[hybrid DFT (HSE06)] RhPS [P2_13, cubic]: ω_max(Γ) of the simulation cell = 492.1 cm^-1
[DFT (r2SCAN)] GaAl5N5P [P3m1, trigonal], +3% biaxial strain in the (0001) plane: DOS within ~0.4 eV of EF = 0.024 states/eV per atom, E_strained − E_unstrained = 18.77 meV per atom, ⟨σ∥⟩ (tension positive) = 8.959 GPa
[r²SCAN+SOC] NaLa2TaO6 [P21/c], +0.75% shear strain between [010] and [100]: E_strained − E_unstrained = 0.137 meV per atom, τ = 0.422 GPa
[r²SCAN+D3(BJ)] NbN2F4 [P-1, triclinic] (remark: without LO-TO splitting): top zone-centre optical mode = 2418 cm^-1